Calculated properties

[r2SCAN] Co-Ni-Zn compound CoNiZn2 (P4/mmm): real part of the dielectric constant at a wavelength of 633 nm = -9.0, Im(ε) at 633 nm = 17
[r2SCAN] Ni-Ga compound NiGa (C2/m): real part of the dielectric constant at a wavelength of 633 nm = -4.4, Im(ε) at 633 nm = 13
[r2SCAN] CoRh2Zn (P4/mmm): real part of the dielectric constant at a wavelength of 633 nm = -7.9, Im(ε) at 633 nm = 27
[r2SCAN] Sc4Zn3Ge (R-3m): real part of the dielectric constant at a wavelength of 633 nm = 1.4, Im(ε) at 633 nm = 20
[r2SCAN] Hf6RuSi2 (P-62m): real part of the dielectric constant at a wavelength of 633 nm = -0.52, Im(ε) at 633 nm = 20
[r²SCAN+rVV10] Ca2GaBiP (calcium gallium bismuth phosphide) (P21/m): real part of the dielectric constant at a wavelength of 633 nm = 8.1, Im(ε) at 633 nm = 11
[r2SCAN] LaNi2AsP (P4/nmm): real part of the dielectric constant at a wavelength of 633 nm = 3.5, Im(ε) at 633 nm = 14
[r2SCAN] Sc3HfAs4 (scandium hafnium arsenide) (Cmmm): real part of the dielectric constant at a wavelength of 633 nm = 9.7, Im(ε) at 633 nm = 10